r2SCAN+U run on Y23Fe8SbO48 (space group P1), (010) surface finished: surface energy = 0.89 J/m²
r2SCAN+U ΔSCF, scaled to measurement run on H-lanthanum borate finished: estimated energy of Ce³⁺'s lowest 4f-5d absorption = 3.69 eV
r2SCAN+rVV10 run on Zr4Pb2C3 (space group P-3m1) finished: net magnetic moment = 0.00 μB per atom
DFT (r2SCAN) run on Ni3Sb (space group P-4m2), (001) surface, slab: large finished: adsorption energy of F by r2SCAN = 0.45 eV
DFT (r2SCAN) run on TiGa5ZnN7 (space group Cm, monoclinic) finished: density = 5.74 g/cm³, cohesive energy = 4.58 eV/atom
DFT (r2SCAN) run on MgPt (space group P4/mmm), (101) surface, slab: large finished: adsorption energy of H by r2SCAN = -0.64 eV, adsorption energy of CO by r2SCAN = -1.53 eV, adsorption energy of H less that of CO by r2SCAN = 0.89 eV
DFT (r2SCAN) run on ScVGe (space group P-62m), no spin finished: formation energy = -0.57 eV per atom
r2SCAN+rVV10 run on Ni3Y6CsSi3Cl6 (space group P-62m, hexagonal) (remark: the magnetic order is undecided) finished: net magnetic moment = 0.07 μB per atom